Simulation summary

Hg2MnZnS2Se2 (space group P1), +1.5% biaxial strain in the (001) plane | DFT (PBEsol) | V/N 24.2 A^3/atom
SSeSn2Te2 (space group #156) | r2SCAN+rVV10 (remark: doubtful: it relaxed to a cell whose proportions differ from the given one's by over 8%) | V/N 28.0 A^3/atom
Al$_2$CuIr (space group P6$_3$mc) | LAK | V/N 14.8 A^3/atom
Pb3SnS4 (space group C2/m), +1.5% biaxial strain in the (001) plane | r2SCAN+SOC | V/N 26.4 A^3/atom